Calculated properties

When SrCaI$_{4}$ in P2/m (under biaxial strain of +2% in the (100) plane) is calculated with r2SCAN+D3(BJ), the frequency of the lowest Γ-point optical mode (negative values denote imaginary frequencies) is 35.71 cm^-1.